Calculations on a (100) surface slab of PtTe5 (thickness ≈ 10 Å, Se substituted for the outermost Te) with mTASK yield a density of states within about 0.2 eV of the Fermi level of 0.406 states/eV per atom.
Calculations on the (100) face of MgPt2Ni (space group I4/mmm) (film 7.8 angstroms in thickness) with HSE06 yield a density of states within about 0.2 eV of the Fermi level of 0.256 states/eV per atom and a largest spin moment on one atom of 1.413 μB.
With HISS, we obtain for the (100) face of ZrRhCuSi2 (space group I-4m2) (film 3.7 angstroms in thickness) a density of states within about 0.2 eV of the Fermi level of 0.410 states/eV per atom.
With PBEsol, we obtain for Ni2Cu4Al (space group R3m) a density of states within about 0.2 eV of the Fermi level of 0.630 states/eV per atom and a largest spin moment on one atom of 0.225 μB.